First-principles data

With r²SCAN, we obtain for La3BiO2 (I4/mmm) an interband imaginary permittivity ε″ at 3 eV of 14 and an interband imaginary permittivity ε″ at 5 eV of 4.2.
With r²SCAN, we obtain for Ba₂(O₂)F₂ (P2₁/c) a V/N of 19 Å³ per atom.
With r2SCAN+rVV10 shifted to the HSE06 gap, we obtain for cesium ytterbium chloride (Cs₂YbCl₄) (I4/mmm) an index of refraction at 589 nm for light polarized perpendicular to the c-axis of 1.69 and a nc(589 nm) of 1.66.
With r²SCAN, we obtain for silver palladium selenide (AgPdSe₄) (P2/c) a resistivity × MFP, worst axis of 27.0 ×10⁻¹⁶ Ω m².
Calculations on rubidium neodymium tungsten oxide (RbNdW₂O₈) (C2/c) with r²SCAN yield a 46 component of the elastic stiffness tensor in Voigt notation of -13.2 GPa.
Calculations on intermetallic Mg₄PdIn₃ (P4/mmm) with r²SCAN yield an interband imaginary permittivity ε″ at 0.5 eV of 82, an interband imaginary permittivity ε″ at 0.75 eV of 47, an interband imaginary permittivity ε″ at 1 eV of 55, an interband imaginary permittivity ε″ at 1.25 eV of 52, an interband imaginary permittivity ε″ at 1.5 eV of 26 and an interband imaginary permittivity ε″ at 2 eV of 15.
With r²SCAN, we obtain for intermetallic RuRhPt₄ (P4/mmm) an E_form of 0.0 eV atom⁻¹.
With r²SCAN, we obtain for potassium thorium copper phosphide (KThCu₂P₂) (P3̄m1) a fraction of daylight transmitted by a 10-nm-thick film of 45 %, a width of the hyperbolic frequency range of 0.35 eV and an average interband ε₂ between 800 and 2500 nm of 4.1.